First-principles data

## MgAg2 (Cmcm)
GGA-PBEsol results
density of states within about 0.4 eV of the Fermi level: 0.324 states/eV per atom